DFT results

P trapped at a vacancy of Ti in Ti2AlC (space group P63/mmc) was studied in r²SCAN (remark: not checked against measurements; the lone vacancy reconstructs, with one Al atom moved from its own site to a site of Ti), where its log10 of the vacancy concentration per host atom required to trap 50% of the P at 100 °C equals -39.4, its log10 of the vacancy concentration per host atom required to trap 50% of the P at 400 °C equals -22.3 and its log10 of the vacancy concentration per host atom required to trap 50% of the P at 800 °C equals -14.5.
Within r²SCAN, the V_Si–P complex in TiSi2 (titanium disilicide) (space group #70) (remark: not checked against measurements; the lowest interstitial has a host atom off its site, which may take a high barrier to reach; in the undisturbed crystal it would dissolve less, bind to vacancies more strongly and perhaps move faster) is found to have a log10 of the vacancy concentration per host atom required to trap 50% of the P at 100 °C of -66.5, a log10 of the vacancy concentration per host atom required to trap 50% of the P at 400 °C of -36.7 and a log10 of the vacancy concentration per host atom required to trap 50% of the P at 800 °C of -22.8.